DFT results

Calculations on hexagonal V3Ta2NbC6 in #174 with revTPSS yield a computed electronic band gap of 0.00 eV. Calculations on tetragonal CuSnO2 in #99 with rev-vdW-DF2 yield an atomic volume of 16.0 Å³/atom. With LDA, we obtain for tetragonal LaC2 in #139 an electronic density of states near the Fermi level (within about 0.2 eV) of 0.311 states/eV per atom and an average electron speed at the Fermi level of 8.311 10⁵ m/s. Calculations on the (001) surface of InGaS3 in C2/m (7.0 Å film) with GGA-PBEsol (remark: doubtful: a label or description may not fit the structure that was computed) yield an E_surf of 0.49 J m⁻². With PBE+D4, we obtain for the neutral P self-interstitial (P_i) in trigonal Ga4Al2N3P3 in #156 (36-atom cell) (remark: doubtful: the moment doesn't fit the electron count, so bands are partly filled on this k-mesh) a net spin magnetic moment per cell of 0.799 μB and a largest local spin magnetic moment μ_spin of 0.376 μB. Calculations on monoclinic Na3Li3CdBr8 in #12 with PBE+D3(BJ) (remark: doubtful) yield a hole effective mass m_h* harmonically averaged over directions of 1.481 mₑ. With GGA-PBE, we obtain for the trigonal InGaN2(11-20) surface in #156 (8.5 Å film) an electron affinity of 4.71 eV. With LAK, we obtain for rhombohedral ScAlO3 in #161 (remark: doubtful: it includes the strain energy of another functional's geometry) an E_form of -3.56 eV per atom. Calculations on tetragonal In2SnPb in #122 with GGA-PBEsol yield a density ρ of 8.335 g/cm^3, a mean distance to the closest neighbouring atom of 3.015 angstrom, a lattice parameter along the a axis of 8.336 angstrom, a unit-cell edge length c of 6.371 angstrom, a mean separation ⟨d⟩ between tin and its 6 closest neighbors of 3.046 angstrom and a mean separation ⟨d⟩ between lead and its 6 closest neighbors of 3.149 angstrom. With GGA-PBEsol, we obtain for the vacancy-ordered double perovskite Cs2WCl6(111) surface (18.3 Å film) a work function Φ of 3.91 eV. Calculations on a neutral Zr monovacancy (VZr) in orthorhombic ZrPtSi2 in #26 (32-atom cell, from the pure elements) with PET-OMat-S (machine-learned potential) (remark: doubtful: it relaxed to a cell whose proportions differ from the given one's by over 8%) yield a formation energy E_f of 2.26 eV. With PBE+D3, we obtain for the pyrite-type SnO2(001) surface (10.2 Å film) an E_surf of 1.70 J m⁻². Calculations on the monoclinic YTaO4(100) surface in #4 (5.1 Å film) with GGA-PBEsol yield an electron affinity of 3.80 eV. With GGA-PBE, we obtain for triclinic K4Zn3CdO6 in #1 (remark: doubtful: it includes the strain energy of another functional's geometry) an E_mix (ref. K2Cd2O3 and K2Zn2O3, both P21/c) of 2.902 meV/atom. With r²SCAN+D3(BJ), we obtain for WMoS2Te2 in Cm a lattice parameter along the a axis of 14.03 angstrom, a lattice constant b of 3.342 angstrom and a unit-cell edge length c of 5.782 angstrom. With GGA-PBE, we obtain for a (001)-oriented film of TiC (about 13 Å thick) a work function Φ of 4.51 eV. With GGA-PBEsol, we obtain for neutral antisite Hf on the Zr sublattice (HfZr) in tetragonal HfZrSe4 in #119 (30-atom cell, from the pure elements) a formation energy E_f of 0.09 eV. Calculations on trigonal Hg6SSe2Te3 in #156 with HSE yield a computed energy of the lowest unoccupied state relative to the highest occupied state of 0.000 eV. With optB86b-vdW, we obtain for a neutral O monovacancy (VO) (next to 1 Ti) in orthorhombic Pb3ZrTi2O9 in #35 (30-atom cell, from the pure elements) (remark: doubtful: it includes the strain energy of another functional's geometry) a formation energy E_f of 5.51 eV. Calculations on orthorhombic Nb2SC in #44 with PET-MAD-S 1.6 (machine-learned potential) yield a lowest optical-branch frequency at the BZ center (negative for an imaginary mode) of 157.8 cm^-1. Calculations on the monoclinic InSn(010) surface in #12 (8.5 Å film) with AM05 (remark: doubtful: the average over energy may be far from the value at the Fermi level itself, and can even change the other way) yield an electronic density of states near the Fermi level (within about 0.2 eV) of 0.467 states/eV per atom. With PBE+D3(BJ), we obtain for monoclinic Sn3GeSe8 in #10 an E_form of -0.31 eV per atom. Calculations on neutral antisite Te on the P sublattice (TeP) in a sheet of AsPTe3 (30-atom cell, from the pure elements) with GGA-PBE (remark: doubtful) yield a formation energy E_f of 0.50 eV. With GGA-PBE, we obtain for La on the Ba site (LaBa) in hexagonal BaPt5 in #191 (under -1.5% of biaxial strain in the (0001) plane, 25% La) a lattice parameter along the a axis of 5.520 angstrom, a unit-cell edge length c of 4.403 angstrom, an average distance from the dopant site to its 18 nearest neighbors of 3.389 angstrom and a volumetric strain based on volume per atom of -0.078 %.